According to r2SCAN, V_C near the interface of SiO2 on polar 4H-SiC surfaces (interface model 3) (SiC side of interface 1 between Si-face 4H-SiC(0001) and SiO2, depth 1.2 Å, site with bonds to 4 Si) (remark: one site in one model; the defect moves or rebonds away from this site; the same calculation in HSE06 missed its lab check) has an ε(+2/0) − E_VBM, 4H-SiC of 0.96 eV. According to r2SCAN ΔSCF on r2SCAN+rVV10 geometries, a surface Mg atom (bonded to 5 O; 2.2 Å below the adsorbate-free surface's top heavy atom) beside intact adsorbed TaCl5 on bare MgO(100) (coverage 0.71 per nm²) (remark: its lab check passed, but had no case like this; a bond of the surface opens) has a Mg 2p3/2 BE shift from the substrate signal of 0.43 eV, an initial-state component of the Mg 2p3/2 binding energy shift with respect to the substrate line of 0.48 eV and a Mg 2p3/2 final-state shift vs. the substrate line of -0.05 eV. According to r2SCAN+rVV10, bare Ag(111) following hydrogen adsorption, 13.9 × 10¹⁴ cm⁻² H added (0.86 nm² supercell) has an average net Bader charge of H adatoms in fcc hollows, each bound to 3 Ag of -0.20 e and a mean bond length d_H–Ag of an fcc-site H adatom bonded to 3 Ag of 1.863 Å. According to r2SCAN on HSE06 geometries, the Mo_C defect in cubic C (space group Fd-3m, cubic) (charge +1, spin 1/2, about C2v symmetry, nucleus: C with 4 C at 1.50 to 1.56 Å, 2.57 Å from the atom with the most spin, mean of 4 alike) has a Voronoi atomic spin population ρ of 0.019 electrons. At the rev-vdW-DF2//r2SCAN+rVV10 level, the etch step *AlF + *O + HF(g) + H2O(g) → *AlF-F + *O-H + H2O(g) (HF splitting its H-F bond over AlF and O, with H2O as the proton's relay) on a-Al2O3 (7.2 F/nm²) (one Al at the site, coordinated before reaction to one F (1.78 Å) and four O (1.80, 1.88, 1.88, 1.88 Å), cell area 1.11 nm²) (remark: not checked against measurements; a surface atom is also pulled from its site; one patch of a glass that a learned potential made; one site of one small amorphous model; the surface is metastable, as it has a lower form) shows an overall reaction energy (isolated reactants to isolated products) of -1.35 eV, a ΔE (separated reactants → adsorbed products) of -2.27 eV and an energy required to desorb the volatile reaction product of 0.92 eV. According to r2SCAN, migration of the helium interstitial in cubic Al (space group Fm-3m, cubic) (at the top of the highest barrier on the 3D diffusion pathway, 4 Al neighboring He) has a vibrational quantum of He for the lower of two modes orthogonal to the reaction coordinate (rigid host) of 47 meV and a vibrational quantum of He for the higher of two modes orthogonal to the reaction coordinate (rigid host) of 47 meV. At the RPBE on r2SCAN geometries level, one impact of a neutral 15 eV Ar atom on amorphous SiO2 with 4.1 Si-CH3 per nm² (incident along the normal, aimed at a point 0.1 Å from the middle of the widest gap between the top atoms, on a line that passes 1.83 Å from O 1.7 Å below the top and 1.53 Å from O 2.5 Å below the top, slab at 0 K, at the moment of the greatest force on the projectile) (remark: not checked against measurements; one trajectory, not a mean; a learned potential made the glass) shows an E_pot − E_pot(slab at rest, projectile at ∞) of 7.84 eV. At the RPBE on r2SCAN geometries level, migration of the calcium interstitial in cubic WN (space group Pm-3m, cubic) (remark: not checked against measurements) shows a migration barrier in all three dimensions of 6.36 eV and a solution energy at the highest saddle point, relative to bulk Ca of 7.50 eV. According to RPBE on r2SCAN geometries, the recoil ejection of HfF from the surface of fluorine-modified reconstructed m-HfO2(001), with O replaced by 2 F (11.4 per 100 Å²) (kick away from the surface along its normal, on HfF as a whole incl. bridging ligands, 2 Hf-O, 4 Hf-F and 1 F-Hf anchoring bonds, Hf 1.22 Å below the topmost atom, 1.06 nm² cell, 0 K) (remark: not checked against measurements) has a frozen-fragment dissociation energy for loss of neutral HfF of 19.24 eV. At the harmonic transition-state theory on rev-vdW-DF2 level, Co(CH2CHCH2)(CO)3* ⟶ Co(CH2CHCH2)(CO)2* + CO* on Co/Si-terminated CoSi(100) with a CH2CHCH2 areal density of 2.6 per nm² (supercell area of 1.56 nm²) (remark: this method missed its lab check on clean surfaces' barriers; the barrier may be too high, as the path starts above the reactants' lowest state; may be too fast, as any rise to the separated fragments isn't counted) shows a log10 of the rate constant of the forward reaction in s⁻¹ at 200 °C of 4.2, a log10 of the rate constant of the forward reaction in s⁻¹ at 300 °C of 5.9 and a log10 of the rate constant of the forward reaction in s⁻¹ at 400 °C of 7.1. According to rev-vdW-DF2, MoCl4 adsorbed on Mo(321) precovered with 5.4 Al per nm² (1.11 nm² cell) (remark: it may split as it lands) has a net charge of the adsorbed species by Bader analysis of -1.86 e, a change in work function due to adsorption of 0.19 eV and a highest harmonic vibrational frequency of the adsorbate of 295 cm^-1. According to r2SCAN, an added hydrogen atom in amorphous Cu60Zr40 (in one cell, at the highest saddle of the easiest endless path, with nearby atoms Cu 1.62, Zr 1.97, Zr 1.98, Zr 2.46 Å away) (remark: a learned potential made the glass) has a lowest of three H normal-mode frequencies (imaginary), host fixed of 671 cm^-1, a ν2 of H (fixed host, ν1 ≤ ν2 ≤ ν3) of 1375 cm^-1 and an ω_max of the three H vibrational modes in the frozen-host approximation of 1586 cm^-1. According to HSE06//r2SCAN+rVV10, the reaction H(surface) + HF(g) → F(surface) + H2(g) on Ge(111), with one H on each top Ge atom, after replacing 0.8 H per nm² by F (1.25 nm² cell) (remark: r2SCAN+rVV10 missed its lab check on metals) has an average reaction energy from zero to this coverage of -0.22 eV. At the HSE06 level, O replacing As near the interface of Al2O3 on As-terminated In0.5Ga0.5As(001) (distance into In0.5Ga0.5As from interface 1 of 7.3 Å, interface 1 being the upper (001) face of In0.5Ga0.5As with As termination, against Al2O3, neighbours 2 Ga + 2 In) (remark: one site in one model) shows a net magnetic moment (spin only) in charge state -1 of 0.00 μ_B, a shortest bond distance from the O atom, to a neighbouring Ga, charge state -1 of 1.861 Å and an IAO charge on the oxygen atom (q = -1) of -0.80 e. According to RPBE on rescaled r2SCAN geometries, the N_i–P_Ru defect pair in hexagonal Ru (space group P63/mmc, hexagonal) (supercell of 96 sites, pair distance 4.45 Å, 1 shared host neighbour, N with 6 neighbouring Ru) (remark: not checked against measurements; the interaction reaches far, so further shells and periodic images may matter) has a pair binding energy (positive when binding is favorable) of 0.135 eV. At the RPBE level, titanium substituting for copper at the coincidence interface of Al-terminated θ-phase CuAl2(001) with TiN(001) (interfacial solute density of one atom per 0.72 nm², 1:4 surface cells in coincidence at 0°, TiN side strained by 0.3% and 0.3%) (remark: the same calculation in r2SCAN missed its lab check; an idealized interface, with no sites tried inside the TiN; may depend strongly on the coverage) shows a ΔW_sep per solute atom (Rice-Wang), solute on the CuAl2 fracture surface, negative for embrittlement of 0.15 eV. At the B3LYP-D4/C-PCM with 12 explicit outer waters level, the [Te(PO4)(OH)5]²⁻ anion in water (octahedral, singlet, ligand bound by 1 phosphoryl O; ligand, in any protonation state: phosphate) shows an average Te–O(phosphoryl) bond length of 1.987 Å, a mean Te–OH bond distance of 1.967 Å, a count of donated hydrogen bonds to outer-sphere water of 2 and a number of hydrogen bonds accepted from outer-sphere water molecules of 10. According to r2SCAN, an O atom (bonded to 1 Ga and 2 Zn; 3.10 Å from the defect) at an O vacancy holding one H (charge -1; as H on metal; the missing O was bonded to 1 Ga and 2 Zn; nearest metals Zn at 1.2 Å, Zn at 1.8 Å, Ga at 1.9 Å, Zn at 3.3 Å and Ga at 3.8 Å) in amorphous InGaZnO4 of low density (5.53 g/cm³) (remark: such values missed their lab check; a learned potential made the glass; it may ionize in a larger cell; metals trap two of the electrons, and in HSE06 such forms are almost never as stable as charge +1) has a ¹⁷O quadrupole coupling C_Q (eQV_zz/h) of 5.18 MHz and an electric-field-gradient (EFG) asymmetry η of 0.68. According to rev-vdW-DF2, the band of the O-H stretch of OH bonded to Si (3 modes per cell) at the reacting site before the step O-H* + SiMe3(NMe2) → O-SiMe3* + HNMe2 on Si0.5Ge0.5(100) with every dimer's Si capped by OH and its Ge by H, the OH groups on alternate sides of the row (1.2 nm² surface cell) (remark: one random arrangement of the alloy) has an avg. bond length (stretching bonds) of 0.973 Å. At the r2SCAN+rVV10 level, a C atom (bonded to N and 3 C) of intact adsorbed Ta(NtBu)(NEt2)3 on bare Ir(111) surface (surface coverage 0.63 nm⁻²) shows a length of the C–N bond of 1.50 Å, a shortest C–C bond length of 1.53 Å, a maximum C–C bond length of 1.54 Å and a Δz above the uppermost heavy atom of the adsorbate-free surface of 3.3 Å. According to HSE06, a V_N–O complex near the interface of SiO2 with Si3N4 (1.8 Å from interface 1 on the amorphous Si3N4 side) (remark: one site in one model; this method missed its lab check) has an Et − Ev (+1/-1), a-Si3N4 of 2.47 eV. At the ωB97M-V//r2SCAN+rVV10 level, the reaction Ba* + 2 F* + H2(g) → Ba vacancy + BaHF(g) + HF(g) at a top Ba atom (originally bonded to 7 F) on BaF2(111) (1.48 nm² supercell) (remark: r2SCAN+rVV10 missed its lab check on which materials etch) shows an overall reaction energy, normalized per atom removed of 8.46 eV. At the BEEF-vdW on rev-vdW-DF2 geometries level, an ordered monolayer of the carboxylic acid C19H38O2 (R-COOH → RCOO* + ½ H2, R = octadecyl) on bare CoSi2(111), ending in a Si-Co-Si trilayer (remark: not checked against measurements; a small difference, which magnifies errors) shows an energy change per molecule added on taking the packing density from 3.28 to 4.10 per nm² (negative if energy is released) of -2.7 eV and an energy change per molecule added on taking the packing density from 4.10 to 5.47 per nm² (negative if energy is released) of 7.3 eV. At the HSE06 level, a single F-for-O substitution in an amorphous oxide with cation composition In:Ga:Zn = 2:3:1 (site: O, original bonds: O–In 2.05 Å, O–In 2.08 Å, O–In 2.11 Å) (remark: a learned potential made the glass; not checked against measurements; one site in one model) shows a Fermi level, counted upwards from the conduction band minimum, at which the ion takes two electrons and parts into a neutral O vacancy and a distant ion (charge +1) of 0.46 eV. At the r2SCAN level, an O atom (bonded to 4 In at 2.16 to 2.40 Å) in amorphous In-Zn oxide (In:Zn = 5:1) (defect-free, quenched sample 5) (remark: such values missed their lab check; a learned potential made the glass) shows a ¹⁷O quadrupole coupling C_Q (eQV_zz/h) of 2.81 MHz and an electric-field-gradient (EFG) asymmetry η of 0.81. At the r2SCAN+rVV10 level, rutile TiO2 with 1 V for Ti and 1 N for O in 16 formula units (lowest arrangement found, stress-free, space group Cm, the ideal rutile cell's axes a ≤ b) (remark: not checked against measurements; undoped rutile TiO2 comes out much too soft; includes local shifts around the defects) shows a mean polar off-centring of titanium along the a axis of 0.007 Å, an average polar displacement of Ti along b of 0.007 Å and a mean polar displacement Δ_Ti along c of 0.039 Å. At the RPBE//r2SCAN+rVV10 level, the reaction Si-H* + MgCp2 → Si-C5H5* + MgH(C5H5) (ligand's swap with surface hydrogen) on Si(100)-(2×1), with one H on each dimer atom (1.18 nm² cell) (remark: not checked against measurements) shows an adsorption energy prior to reaction (negative values indicate binding) of 0.34 eV, an overall reaction energy ΔE (isolated reactants → isolated products) of 1.54 eV, an energy of the adsorbed products relative to the separated reactants, prior to desorption of 2.00 eV and an energy cost of releasing the product molecule from the surface into the gas phase of -0.46 eV. According to RPBE//r2SCAN+rVV10, the reaction Zr* + 4 F* + 2 CH3OH(g) → Zr vacancy + ZrF2(OCH3)2(g) + 2 HF(g) at a top Zr atom (originally bonded to 6 F; already out on the surface, 6.4 Å from its lattice site) on fluorinated (-111) surface of monoclinic ZrO2 with 18.0 F atoms per nm² (reconstructed surface, 1.33 nm² cell) (remark: r2SCAN+rVV10 missed its lab check on which materials etch; the surface has many rebuilt forms, and lower ones may exist; the surface is metastable, as it has a lower form) has an overall reaction energy, normalized per atom removed of 1.82 eV. At the HSE06 level, Ru on Ti's site in tetragonal SrTiO3 (space group I4/mcm) (charge +2, spin 1, about C1 symmetry, nucleus: Sr with 12 O at 2.65 to 2.86 Å, 3.4 Å from the atom with the most spin) (remark: some of the distortion may be the host's own; the isotropic part lacks core polarization) shows a ⁸⁷Sr Fermi contact constant a of -0.75 MHz and a ⁸⁷Sr anisotropic hyperfine coupling b (A∥ = a + 2b) of -0.19 MHz. At the PBEsol level, CoAl (space group Pm-3m) (in uniaxial strain normal to (111), lateral lattice held) shows a true tensile stress at 18% strain of 32.1 GPa, a true tensile stress at 21% strain of 33.1 GPa, a true tensile stress at 24% strain of 33.6 GPa, a true tensile stress at 27% strain of 33.7 GPa, a true tensile stress at 30% strain of 33.7 GPa and a true tensile stress at 33% strain of 33.4 GPa. According to HSE06, substitutional vanadium on the titanium site in rutile TiO2 (space group P42/mnm, tetragonal) (charge 0, spin 1/2, about C2v symmetry, nucleus: V with 6 O at 1.73 to 2.16 Å, part of the defect and with the most spin) (remark: not checked against measurements; its structure isn't quite that of the measured centre) has an eQV_zz/h (⁵¹V) of -8.18 MHz and an EFG asymmetry (Vxx − Vyy)/Vzz of 0.02. According to r2SCAN, an O atom (bonded to 1 Ga and 2 Zn at 1.83 to 1.95 Å) in a-Ga-Zn-O (cation ratio Ga:Zn = 1:2) (undefected host, quenched structure no. 5) (remark: such values missed their lab check; a learned potential made the glass) has a ¹⁷O quadrupole coupling C_Q (eQV_zz/h) of 4.39 MHz and an electric-field-gradient (EFG) asymmetry η of 0.69.